DFT results

| Crystal | Symmetry | System | Theory | Remark | Result |
|---|---|---|---|---|---|
| HfS2Br2 | C2/m | sheet, 1 layer | PET-OMat-S+D3(BJ) (machine-learned potential) | - | ΔH_f -1.34 eV atom⁻¹ |
| IrAg2CuAl4(11-20) surface | P3m1 | 6.3 Å slab | DFT-HSE06 | doubtful: the cells may differ in a second way, such as a distortion that only some of them made, so their differences needn't come from the stated change | work function φ 4.63 eV |
| SrS3 | Aea2 | - | MS-B86bl | - | ΔH_f -1.02 eV atom⁻¹ |
| FeIr2 | C2/m | - | DFT-PBEsol | not the ground state | DOS near E_F (about ±0.2 eV) 1.136 states/eV per atom; spin polarisation of the electronic states near the Fermi level 13.20 %; shear modulus (VRH average) 161.3 GPa; E_VRH 407.6 GPa; maximum local spin moment 2.019 μB; Voigt-Reuss-Hill Poisson ratio ν_VRH 0.264 |
| YGaN2 | P3m1 | - | TM | - | volume per atom 14.8 A^3/atom |
| triclinic CuWO4 | - | In(Cu), substituted fraction x = 1/4 | DFT-HSE06 | not the ground state | computed HOMO-LUMO gap 0.859 eV; total magnetic moment per cell 2 μB; maximum local spin moment 0.795 μB |
| SrCaInN | Cmcm | Mg substituting for Ca, 1 in 8 | DFT-r2SCAN | - | lattice parameter a 3.641 Å; unit cell dimension b 21.74 Å; c 4.877 Å; mean dopant–neighbour distance over the 4 closest atoms 2.275 Å; change in cell volume per atom -1.042 % |
| SrSeO3(001) surface | P21/m | 6.2 Å slab | TASK | doubtful | computed min. direct gap 5.758 eV |
| Rb2PtH6(110) surface | Fm-3m | 6.0 Å slab | sX-LDA | - | computed E_gap 4.55 eV |
| Rh2AgZn3 | P4/mmm | - | r²SCAN+SOC | - | DOS near E_F (about ±0.2 eV) 0.242 states/eV per atom |
| KAgO2 | Cmcm | - | MACE-MPA-0 (machine-learned potential) | - | volume per atom 20.4 A^3/atom |
| InGa3Al4As8 | C2 | - | DFT-r2SCAN | - | volume per atom 23.5 A^3/atom |
| Zn3V2O8 | Cmce | Zr(V), substituted fraction x = 1/4 | TM | doubtful: it includes the strain energy of another functional's geometry | ΔE_sub 0.08 eV |
| Ti4MoC4 | I4/m | (001) surface, 8.6 Å film | DFT-r2SCAN | - | work function φ 3.99 eV |
| La2GaN3 | C2/c | (001) surface, 5.9 Å film | DFT-PBEsol | - | ionisation energy 3.91 eV |
| BaSr2Cd6N6 | P-31m | - | N12 | - | volume per atom 16.8 A^3/atom |
| Rh7Si | Pmm2 | - | MACE-MPA-0 (machine-learned potential) | - | volume per atom 13.8 A^3/atom |
| Mg3Y3CuSi2 | P-62m | Hf(Y), substituted fraction x = 1/9 | BEEF-vdW | doubtful: it includes the strain energy of another functional's geometry | ΔE_sub 1.01 eV |
| Pu2Ir3Rh3B4 | P6/mmm | neutral B vacancy (next to 6 Ir), 24-atom cell, from the pure elements | DFT-HSE06 | doubtful: it includes the strain energy of another functional's geometry | ΔE_f 0.85 eV |
| SrNiF4(010) surface | Cmc21 | 21.5 Å slab | r²SCAN+rVV10 | not the ground state | maximum local spin moment 1.763 μB |
| La2Ni4AgGe3 | C222 | Ga(Ge) (4-fold site), substituted fraction x = 1/9 | DFT-r2SCAN | - | lattice parameter a 5.955 Å; unit cell dimension b 5.981 Å; c 9.812 Å; mean dopant–neighbour distance over the 4 closest atoms 2.575 Å; change in cell volume per atom 0.156 % |
| LaCrS3 | Pnma | (001) surface, 19.4 Å film | PBEsol+U | - | magnetic moment 0.60 Bohr magnetons per atom |
| SrPt2SnAs | P21/m | (010) surface, 8.9 Å film | rMS-RPBEl | - | DOS near E_F (about ±0.2 eV) 0.495 states/eV per atom |
| LaIrRhAs2 | P4/nmm | (100) surface, 8.6 Å film | DFT-PBEsol | - | DOS near E_F (about ±0.2 eV) 0.562 states/eV per atom |